First-principles data

| crystal | space group | case | functional | DOS near EF (about ±0.2 eV) [states/eV per atom] |
|---|---|---|---|---|
| TaMoS4 | Pc, no. 7 | 2D sheet, thickness 1 layer | r2SCAN+SOC | 0.455 |
| CoGaGe | - | (110) film, about 10 Å thick (on the ordered crystal's own axes), with Ni for the outermost Co | MS1 | 0.592 |